First-principles data

compound & system & method & remark & E$_{seg}$ vs. substitutional solute in bulk CoSi$_2$ (E$_{seg}$ < 0: segregation favored) [eV] \\
\hline
Cl substituting for Co at the Σ9 (221)[1-10] symmetric tilt grain boundary in fluorite CoSi2 & substitutional at the most open Co site, one solute per 1.27 nm² & DFT (r2SCAN) & not checked against measurements & 0.03 \\